{"formula": "(2×1)-reconstructed Si0.5Ge0.5(100) surface with each dimer atom terminated by one hydrogen atom", "case": "etch step (*Ge)(*GeH)(*Si)SiH + H(g) → (*GeH)(*Si)SiH2 + *Ge• (H• breaking the Si-Ge back bond, from the Si side), at a site with one Si that starts bonded to H at 1.49, Si at 2.36, Ge at 2.40 and Ge at 2.45 Å, whose 2.40 Å bond breaks, 1.22 nm² cell", "xc": "r2SCAN+rVV10", "remark": "one random arrangement of the alloy", "product Si-H bond length (new bond) [Å]": 1.50}
{"formula": "bilayer of α-In2Se3 (fourfold side down) on α-In2Se3 (fourfold side up) in AcBbA AbBcA stacking", "case": "compressed along the stacking direction at 4 GPa, stacking written bottom first, anions in caps", "xc": "DFT-LDA", "remark": "not checked against measurements; a layer's own planes slip at some shifts, so it may keep its form only by symmetry", "energy (enthalpy) relative to AcBbA BcCaB stacking [meV per unit cell]": 359.60, "interlayer separation measured between the facing planes of atoms [Å]": 3.282}
{"formula": "intermetallic Zr4Al3", "sg": "P6/mmm, hexagonal", "case": "no deviation from stoichiometry", "xc": "RPBE + transition-state theory with r2SCAN vibrations", "remark": "the same calculation in r2SCAN missed its lab check on diffusion in compounds; leaves out a mechanism that could be faster; a lower path may exist", "diffusion activation energy Q of Zr in the c direction at 300 °C (net atomic transport, not tracer) [eV]": 2.29, "lg D of Zr parallel to c at 100 °C, mass-transport diffusivity rather than tracer diffusivity, D in cm² s⁻¹": -32.7, "lg D of Zr parallel to c at 300 °C, mass-transport diffusivity rather than tracer diffusivity, D in cm² s⁻¹": -21.9, "lg D of Zr parallel to c at 400 °C, mass-transport diffusivity rather than tracer diffusivity, D in cm² s⁻¹": -18.9}
{"formula": "C-doped Ge (Fd-3m, 3.4×10²⁰ cm⁻³, 0.781 at.% substitutional C)", "case": "neutral dopants in a periodic supercell, undoped r2SCAN lattice parameters, without SOC, CBM taken at L", "xc": "LAK on r2SCAN geometries", "remark": "not checked against measurements", "ratio of free-carrier concentration in the host bands to dopant concentration": 0.00}
{"formula": "Ga vacancy near the interface of Al2O3 on GaN(0001)", "case": "3.4-Å depth in GaN relative to interface 1, (0001) (Ga-polar) GaN face adjoining Al2O3, bonded to 4 N atoms", "xc": "HSE06 hybrid DFT", "remark": "one site in one model; the defect moves or rebonds away from this site", "net spin polarization N↑ − N↓ in charge state +4 [μ_B]": 1, "d_min(N–N) across the vacancy, q = +4 [Å]": 1.31, "maximum on-site spin moment from Hirshfeld partitioning, on N, charge state +4 [μ_B]": 0.57}
{"formula": "Sigma 17 (334)[1-10] symmetrical tilt GB in silicon with the diamond structure", "xc": "HSE06 hybrid DFT", "remark": "not checked against measurements; may depend on the cell's size", "separation energy [J/m^2]": 2.48}
{"formula": "bare Ru(0001)", "case": "C atom (in C12H13Ru; bonded to H, 2 C and Ru; C-C 1.42 to 1.46 Å, C-Ru 2.39 Å; one of 6 alike) of reacted (benzene)(1,3-cyclohexadiene)ruthenium (split into C12H13Ru (on Ru) and H (on Ru)), coverage 0.99 per nm²", "xc": "PBEsol ΔSCF on r2SCAN+rVV10 geometries", "remark": "not checked against measurements; other products may be lower", "core-level C 1s binding-energy shift (relative to C bonded to H, 2 C and Ru in gaseous Ru(C6H6)(chd), 1.41, 1.42 and 2.24 Å from its heavy neighbours, after adding the adsorbate-free surface's work function) [eV]": -0.87}
{"formula": "single O2 molecule in an interstitial position in amorphous InGaZnO4 cooled from the melt at 270 K/ps", "case": "at a site beside a void where it rests at charge 0 as a triplet O2 molecule, with O bonded to In at 2.60 Å, and O bonded to Zn at 2.37 Å", "xc": "HSE06 (relaxed in HSE06)", "remark": "a learned potential made the glass; not checked against measurements, and a related check on crystals missed; one site in one model", "E_CBM - E(0/2-) [eV]": 0.82, "E_CBM - E(0/-) [eV]": 1.03, "E_CBM - E(-/2-) [eV]": 0.62}
{"formula": "interstitial F in amorphous In-Zn oxide (In:Zn = 1:2)", "case": "at a site where it rests at charge -1 as a fluoride ion, with F bonded to Zn at 1.88 Å, Zn at 2.26 Å, Zn at 2.30 Å, Fermi level at the conduction band minimum, against ½F2", "xc": "HISS", "remark": "a learned potential made the glass; not checked against measurements; one site in one model", "energy of formation for charge state -1 [eV]": -3.28}
{"formula": "freestanding (0001)-oriented film of wurtzite GaN (P63mc, 2 cation layers thick)", "case": "adsorption of OH⁻ at the positive polar face and H⁺ at the opposite face, each at an areal density of 3 per 35 Å², 2×2 cell", "xc": "HSE06 on r2SCAN+rVV10 geometries", "remark": "not checked against measurements; sensitive to the arrangement of H; the k-mesh can miss a band edge", "ionization potential of the positively poled surface [eV]": 7.35, "ionization energy (IE) at the face with negative polarization charge [eV]": 4.92, "electron affinity of the positive polar surface [eV]": 4.05, "electron affinity of the negative polar surface [eV]": 1.63, "computed band-gap energy (counting any surface states) [eV]": 3.29}
{"formula": "the reaction Ir(CH2CHCH2)2* + H* → Ir(CH2CHCH2)* + CH3CHCH2* on Ir(211)", "xc": "harmonic transition-state theory on r2SCAN+rVV10//rev-vdW-DF2", "remark": "the same calculation in rev-vdW-DF2 missed its lab check on barriers", "log10 of the forward rate constant in s⁻¹ at 200 °C, per site at unit coverages": 0.1, "log10 of the forward rate constant in s⁻¹ at 300 °C, per site at unit coverages": 2.4, "log10 of the forward rate constant in s⁻¹ at 400 °C, per site at unit coverages": 4.0, "common logarithm of the rate constant of the back reaction in s⁻¹ per site, at 300 °C and unit coverages": 4.6}
{"formula": "beta-Ga2O3", "case": "point defect C_i, in the lowest-energy configuration along its migration path", "xc": "r2SCAN meta-GGA", "remark": "not checked against measurements", "Ω_rel at q = 0 [Å3]": 13.2}
{"formula": "Hf2Pd2In", "sg": "P4/mbm", "case": "r2SCAN structure", "xc": "DFT (PBEsol)", "⟨vF⟩ [×10⁵ m/s]": 4.84}
{"formula": "methylated amorphous SiO2 with 2.8 Si-CH3/nm² and 1.4 OH/nm² (model of SiOCH)", "case": "reaction O-H* + SiMe3(NMe2) → O-SiMe3* + HNMe2 (SiMe3(NMe2) = (dimethylamino)trimethylsilane), supercell area of 1.45 nm²", "xc": "ωB97M-V//r2SCAN+rVV10", "remark": "not checked against measurements; one patch of a glass that a learned potential made; the slab may have a lower form", "reaction energy from the separated reactants to the adsorbed products [eV]": -1.47, "ΔE_rxn (separated reactants → separated products) [eV]": -1.02, "gaseous product desorption energy [eV]": 0.45}
{"formula": "single Co atom on unsupported 1H-phase MoTe2 monolayer with one substitutional O at an upper-face Te site", "xc": "r2SCAN+rVV10", "remark": "not checked against measurements", "activation energy for passing through the sheet from above, starting from the landing site [eV]": 0.95, "Ea for penetration of the sheet from below, from the landing site [eV]": 0.26, "trans-sheet penetration energy barrier measured from the deepest adsorption or binding site [eV]": 1.10}
{"formula": "gas-phase reaction HfI4 + Si(CH3)(OSiH3)3 → Hf(CH3)I3 + SiI(OSiH3)3", "case": "second reactant: a molecular model of a methyl; surface modeled: a low-k organosilicate", "xc": "r2SCAN-D4//ωB97X-D3(BJ)", "remark": "not checked against measurements", "H(products) − H(reactants) at 298 K [kJ/mol]": 103.6}
{"formula": "reaction Ni(iPr-dad)2* → Ni(CH3CH(CH3)NCHCHNC(CH3)CH3)(iPr-dad)* + H* on Al/Ni-terminated NiAl(110) precovered with 12.2 Al per nm²", "case": "1.64 nm² cell, iPr-dad: 1,4-diisopropyl-1,4-diazabutadiene", "xc": "RPBE//rev-vdW-DF2", "remark": "it binds differently on the clean surface", "coverage-induced shift of the transition-state energy from its clean-surface value, both relative to the gas phase [eV]": -0.15}
{"formula": "H-covered 4H-SiC(000-1) with bilayer steps, apart from the reacting sites", "case": "reaction Br* + H* → HBr(g) (recombinative desorption) at an atom of a step's edge and the lower terrace's nearest (Si-Br and C-H), surface supercell of 2.62 nm²", "xc": "r2SCAN+rVV10", "remark": "not checked against measurements; other bonds change too", "energy change of reaction, final state = separated products [eV]": 4.56, "energy of reaction to the adsorbed products (desorption not included) [eV]": 3.79, "ΔE_des of the gaseous product [eV]": 0.77}
{"formula": "antipolar o-Hf0.5Zr0.5O2 (Pbca) with 3.12% Ca cation substitution compensated by 1.56% vacancies on the O sublattice", "case": "-3% biaxial strain relative to the polar phase's (111) plane, lowest-energy orientation for this phase, one Zr16Hf15CaO63 SQS cell", "xc": "r2SCAN+rVV10", "remark": "not checked against measurements", "ΔE vs. polar Pca21 film [meV per formula unit]": -25.7}
{"formula": "NH3 attack on a Si(OSiH3)2(OH)-OSiH3 cluster representing SiO2 with Si–O bond rupture in aqueous medium", "case": "3 added explicit waters, c(etchant) = 1 mol/L, associative path instead of the lowest path located", "xc": "PBE0-D3(BJ)/SMD//B3LYP-D4", "remark": "this method missed its lab check", "Gibbs free energy of activation ΔG‡ at 25 °C for the greatest climb from the reactants or any previously reached minimum [kJ/mol]": 118.3}
{"formula": "Sc3As2", "sg": "Pnma", "case": "r2SCAN structure, axes b < a < c", "xc": "DFT (PBEsol)", "a-axis ρ₀λ figure of merit in the constant-mean-free-path approximation [×10⁻¹⁶ Ω m²]": 62.5, "b-axis ρ₀λ figure of merit in the constant-mean-free-path approximation [×10⁻¹⁶ Ω m²]": 17.7, "c-axis ρ₀λ figure of merit in the constant-mean-free-path approximation [×10⁻¹⁶ Ω m²]": 61.0, "resistivity × mean free path (constant MFP, based on direction-averaged conductivity) [×10⁻¹⁶ Ω m²]": 33.7}
{"formula": "perovskite SrTiO3", "case": "(111) film at -1% biaxial strain, space group C2/c, pseudocubic axes a ≤ b ≤ c, single domain at 0 K and fixed strain", "xc": "r2SCAN+rVV10 with PBEsol's Born charges and ε∞", "remark": "this method missed its lab check; a very soft mode makes the permittivity uncertain normal to the film; functionals disagree over twofold along one direction; functionals disagree on whether it's polar; the soft mode is very sensitive to the pseudopotentials; its symmetry isn't settled; omits the quantum motion that keeps real SrTiO3 non-polar", "directionally averaged static relative permittivity εr": 780, "out-of-plane static dielectric constant": 1230, "zero-frequency relative permittivity along a": 860, "b-axis static dielectric constant": 860, "static relative permittivity along the c axis": 610}
{"formula": "amorphous Ga-Zn oxide (Ga:Zn = 1:1)", "case": "Zn atom (bonded to 4 O; to 5 O without the defect; 3.39 Å from the defect) at an O vacancy holding one H (charge +1; as H on metal; the missing O was bonded to 1 Ga and 3 Zn; nearest metals Zn at 1.7 Å, Zn at 1.8 Å, Zn at 2.6 Å, Ga at 3.2 Å and Ga at 3.2 Å)", "xc": "LAK on r2SCAN geometries", "remark": "such values missed their lab check; a learned potential made the glass; includes a lasting rearrangement of the glass; the sign means little, as η is near 1", "QCC C_Q for Zn-67 [MHz]": 13.7}
{"formula": "cleavage of oxygen from surface-bound CH3C(CH3)O, with CH3CCH3 and O both staying adsorbed, on C54-TiSi2(111) terminated by silicon", "xc": "RPBE//rev-vdW-DF2", "remark": "not checked against measurements", "ΔE of reaction with adsorbates at infinite separation [eV]": -0.50}